First-principles data

HfTiNbTe6 in #8 was studied in HSE06+D3(BJ), where its computed band gap equals 0.00 eV.